DFT results

With r2SCAN+rVV10, we obtain for GeSbP in Pm an n-type DOS effective mass of 0.84 mₑ, an effective density of states in the conduction band at 300 K of 1.9e+19 cm^-3, an energy separation between the two lowest conduction bands of 0.44 eV, an effective hole mass of 0.40 mₑ, an effective hole mass for density of states calculations of 1.3 mₑ and a 300 K effective density of valence-band states NV of 3.8e+19 cm^-3.
With r2SCAN+U, we obtain for SrMgCo2F8 in P2/m a single-crystal elastic constant C44 of 25.2 GPa, a single-crystal elastic constant C55 of 74.4 GPa, a single-crystal elastic constant C66 of 31.0 GPa, a single-crystal elastic constant C15 of 7.8 GPa, a single-crystal elastic constant C25 of 22.7 GPa and a single-crystal elastic constant C35 of 13.7 GPa.
Calculations on CaZnAl in Imm2 with r²SCAN yield an Al quadrupolar coupling constant CQ (absolute value) of 5.03 MHz and a highest Al NQR frequency of 1.51 MHz.
With GW (G₀W₀@r2SCAN), we obtain for SnO(SO4) in C2/c a calculated E_gap of 6.04 eV.
With HSE06, we obtain for K2NaZnF6 in Fm-3m a calculated minimum direct band gap of 0.76 eV.
Calculations on TaO(AsO4) in Pnma with r²SCAN yield a 5d-projected electron count per Ta site in the occupied bands of 2.3, a band center ε_5d − E_VBM of occupied Ta states of -3.92 eV, a 4s-projected electron count per As site in the occupied bands of 0.5, a band center ε_4s − E_VBM of occupied As states of -9.12 eV, a 4p-projected electron count per As site in the occupied bands of 1.1 and a band center ε_4p − E_VBM of occupied As states of -5.14 eV.
With r²SCAN, we obtain for ScHfZr2 in R3m an electric field gradient Vzz at Sc of -1.49 ×10²¹ V/m², an electric field gradient asymmetry η at the scandium nucleus of 0.00, a Sc quadrupolar coupling constant CQ (absolute value) of 7.91 MHz, a highest Sc NQR frequency of 1.69 MHz, an electric field gradient Vzz at Hf of 12.9 ×10²¹ V/m² and an electric field gradient asymmetry η at the hafnium nucleus of 0.00.
With r2SCAN+U, we obtain for AgNiRhF6 in P42nm a calculated E_gap of 1.49 eV.